DFT results

[scalar-relativistic ωB97M-V] isolated neutral Ne–Ge atom pair, lowest electronic state found, relative to the separate atoms (remark: not checked against measurements): pair interaction energy at an interatomic distance of 0.15 Å = 10679.3 eV, pair interaction energy at an interatomic distance of 0.2 Å = 6136.0 eV, pair interaction energy at an interatomic distance of 0.25 Å = 3931.6 eV, pair interaction energy at an interatomic distance of 0.3 Å = 2586.3 eV, pair interaction energy at an interatomic distance of 0.35 Å = 1749.0 eV, pair interaction energy at an interatomic distance of 0.4 Å = 1220.7 eV